[RPBE//rev-vdW-DF2] reaction Ru(dmbd)(CO)3(g) → Ru(s) + dmbd(g) + 3 CO(g), dmbd: 2,3-dimethylbutadiene (remark: this method missed its lab check, putting depositions too far uphill): reaction energy without zero-point or thermal corrections = 2.47 eV, reaction free energy at 200 °C with each gas at 1 bar = 0.16 eV, reaction free energy at 300 °C with each gas at 1 bar = -0.28 eV, reaction free energy at 400 °C with each gas at 1 bar = -0.71 eV
[r2SCAN+rVV10//rev-vdW-DF2] the reaction Rh(C2H4)2Cp(g) + 5/4 chd(g) → Rh(s) + 25/12 C6H6(g) + 2 C2H4(g) + 5/4 H2(g), chd: 1,3-cyclohexadiene (remark: this method missed its lab check, putting depositions too far uphill): reaction energy without zero-point or thermal corrections = -0.39 eV, reaction free energy at 200 °C with each gas at 1 bar = -2.67 eV, reaction free energy at 300 °C with each gas at 1 bar = -3.08 eV, reaction free energy at 400 °C with each gas at 1 bar = -3.49 eV
[RPBE//rev-vdW-DF2] reaction Mo(PhMe)2(g) + 3 H2(g) → Mo(s) + PhMe(g) + 7/2 C2H4(g) (remark: this method missed its lab check, putting depositions too far uphill): reaction energy without zero-point or thermal corrections = -1.04 eV, reaction free energy at 200 °C with each gas at 1 bar = -1.81 eV, reaction free energy at 300 °C with each gas at 1 bar = -2.05 eV, reaction free energy at 400 °C with each gas at 1 bar = -2.27 eV
[rev-vdW-DF2] reaction Ir(acac)(CO)2(g) + 5/2 H2(g) → Ir(s) + 4 CO(g) + 3 CH4(g), acac: acetylacetonate (remark: this method missed its lab check, putting depositions too far uphill): reaction energy without zero-point or thermal corrections = 1.27 eV, reaction free energy at 200 °C with each gas at 1 bar = -1.39 eV, reaction free energy at 300 °C with each gas at 1 bar = -1.94 eV, reaction free energy at 400 °C with each gas at 1 bar = -2.48 eV